At the PET-OMat-S (machine-learned potential) level, B20 RuGe in P2₁3 (uniaxial ε_[001] = -3%, ε⊥ = 0) shows an energy relative to the unstrained structure of 10.21 meV/atom and a uniaxial normal stress (compression negative) of -7.915 GPa.
According to AM05, BaSrAgBi in F-43m (+3% (111) biaxial strain) has an energy relative to the unstrained structure of 10.34 meV/atom and a ⟨σ∥⟩ (tension positive) of 1.638 GPa.
According to PET-OMat-S (machine-learned potential), Hf₂Cr₃Mn in R-3m (+2.4% uniaxial deformation along [11-20]) has an energy relative to the unstrained structure of 4.267 meV/atom and a uniaxial normal stress (compression negative) of 4.021 GPa.
At the PBEsol+D3 level, rock-salt indium nitride (-3% uniaxial deformation along [110]) shows an energy relative to the unstrained structure of 10.78 meV/atom and a uniaxial normal stress (compression negative) of -9.423 GPa.